Calculated properties

Crystal	Symmetry	System	Theory	Result
ZrSnSe4	P2/m, no. 10	2D slab, 2 layers	PBE+D3(BJ)	work function 5.84 eV
CsInMoWO8	P3m1	neutral O vacancy (site 4 of 4), 36-atom cell	DFT-PBE	calculated widest gap near the Fermi level 2.472 eV; calculated gap between filled and empty levels 2.472 eV
monoclinic hafnium oxide	P21/c, no. 14	F_O (3-fold site), 1 in 16	DFT-PBE	lattice constant a 5.190 Å; lattice constant b 5.206 Å; lattice constant c 5.364 Å; mean distance from the doped site to its 3 nearest neighbours 2.211 Å; change in volume per atom 0.499 %
BaAg2GeSe4	I222, no. 23	-	r2SCAN+D3(BJ)-ATM	shear modulus (Hill average) 16.04 GPa; Young's modulus (Hill average) 42.39 GPa; Poisson's ratio (Hill average) 0.321; longitudinal speed of sound in a polycrystal 3.241 km/s; transverse speed of sound in a polycrystal 1.663 km/s; elastic Debye temperature 185.9 K
zirconium titanate	I-4m2, no. 119	Nb_Ti, under -1% of biaxial strain in the (001) plane, 1 in 5	PET-OMat-S+D3(BJ) (machine-learned potential)	substitution energy 1.68 eV
CaMgF4	Cmmm, no. 65	(010) surface plane, 10.7 Å film	DFT-PBE	ionization potential 7.98 eV
In4GaAs2Sb3	Cm, no. 8	(010) surface plane, 6.7 Å film	DFT-PBEsol	ionization potential 4.72 eV
TaW6	C2/m, no. 12	(001) surface plane, 14.0 Å film	DFT-PBE	calculated band gap 0.00 eV
beta-brass (CuZn)	Pm-3m, no. 221	(110) surface plane, 6.2 Å film	MACE-MPA-0 (machine-learned potential)	surface energy 1.01 J/m²
Si3CO8	C2, no. 5	H_i^0, 24-atom cell, from the pure elements	DFT-PBEsol	formation energy 1.50 eV
Sr2ZrTiO6	Fm-3m, no. 225	-	DFT (LDA)	mean electronic relative permittivity 5.342; long-wavelength refractive index (mean over directions) 2.311; birefringence (extraordinary less ordinary index) 0.000
SnSi7	P3m1, no. 156	V_Si^0 (site 6 of 7), 32-atom cell	GFN1-xTB (tight binding)	density of states within about 0.4 eV of the Fermi level 0.256 states/eV per atom